First-principles data

## single Cu adatom on one layer of pseudomorphic Pt on Ru(0001)
r2SCAN+rVV10 results
remark: not checked against measurements; the added element's arrangement is assumed
lowest hopping diffusion barrier: 0.141 eV

## a single Ru adatom on Cu(111) with Ga in a quarter of its top layer
PBEsol results
remark: not checked against measurements; the added element's arrangement is assumed
lowest hopping diffusion barrier: 0.113 eV
adatom–substrate atom exchange barrier: 0.606 eV

## Rh adatom on Rh(1 ML)/Ir(111), pseudomorphic
r2SCAN+rVV10 results
remark: not checked against measurements; the program warned about an electronic state; functionals disagree on its spin; the added element's arrangement is assumed
lowest hopping diffusion barrier: 0.163 eV

## a single Cu adatom on Co(0001) with Ni in a quarter of its top layer
RPBE results
remark: not checked against measurements; the added element's arrangement is assumed
lowest hopping diffusion barrier: 0.072 eV

## single Ru adatom on the Mo_0.75Pd_0.25 top layer of Mo(110)
PBEsol results
remark: not checked against measurements; the added element's arrangement is assumed
lowest hopping diffusion barrier: 1.242 eV
adatom–substrate atom exchange barrier: 0.891 eV

## lone Rh adatom on an Ge-doped Rh(111) surface (1/4 of top-layer sites substituted)
RPBE results
remark: not checked against measurements; the added element's arrangement is assumed
lowest hopping diffusion barrier: 0.581 eV
adatom–substrate atom exchange barrier: 0.982 eV

## single Y adatom on monolayer MoS$_2$
r2SCAN+rVV10 results
remark: this method missed its lab check on barriers; the search for paths was incomplete; a saddle lies slightly off the traced path
lowest hopping diffusion barrier: 0.348 eV

## Si monomer on bare GaN(10-10)
HSE06//r2SCAN+rVV10 results
remark: the same calculation in r2SCAN+rVV10 missed its lab check on barriers; the adatom is metastable, as it's lower once it enters or rearranges the surface
lowest hopping diffusion barrier: 0.514 eV
E$_d$ (hopping, second easiest direction): 2.224 eV

## isolated Ag adatom on Ta(110)
RPBE results
remark: the same calculation in r2SCAN+rVV10 missed its lab check on barriers
lowest hopping diffusion barrier: 0.235 eV

## single Mo adatom on one layer of pseudomorphic Ag on W(110)
RPBE results
remark: not checked against measurements; the clean slab's structure differs between functionals; the added element's arrangement is assumed
lowest hopping diffusion barrier: 0.169 eV

## a single Mo adatom on one layer of pseudomorphic Ag on Pt(111)
r2SCAN+rVV10 results
remark: not checked against measurements; the slab's magnetism may be an artefact; the added element's arrangement is assumed
lowest hopping diffusion barrier: 0.037 eV

## a single Cr adatom on Si(111), with one H on each top Si atom
HSE06//r2SCAN+rVV10 results
remark: the same calculation in r2SCAN+rVV10 missed its lab check on barriers; the program warned about an electronic state; may depend on the cell and k-mesh
lowest hopping diffusion barrier: 0.110 eV